Calculated properties

LAK predicts that ordered Sn$_{0.5}$Ge$_{0.5}$O$_{2}$(010) (Cmmm) (13.1 Å film) has a theoretical min. direct gap of 1.689 eV.